DFT results

| Crystal | Symmetry | Functional | net magnetization [μ_B/atom] |
|---|---|---|---|
| rhombohedral P | - | r2SCAN+rVV10 | 0.00 |
| Ta3Os | Pm-3n, no. 223 | PBE | 0.00 |
| Ta2Re | P-3m1, no. 164 | r2SCAN | 0.00 |
| ZnCN2 | Fdd2, no. 43 | r2SCAN | 0.00 |
| Na2OsTaO6 | C2/m, no. 12 | r2SCAN+rVV10 | 0.00 |
| KLi2As | Pmmn, no. 59 | r2SCAN+rVV10 | 0.00 |
| CsCl-type KCl | - | r2SCAN | 0.00 |
| Li2PtSi3 | P63/mmc, no. 194 | r2SCAN | 0.00 |
| K2Cd2O3 | P21/c, no. 14 | r2SCAN | 0.00 |
| Hg4O2BrF | P-1, no. 2 | r2SCAN+D4 | 0.00 |
| Li3Mn4As4 | P-42m, no. 111 | r2SCAN | 0.82 |
| YbMn2Sb2 | P-3m1 | r2SCAN+rVV10 | 0.00 |